First-principles data

When an In-for-Nb substitution in A15 Nb3Te (1 in every 24 substituted) is calculated with GGA-PBEsol, the density of states within about 0.4 eV of the Fermi level is 0.602 states/eV per atom.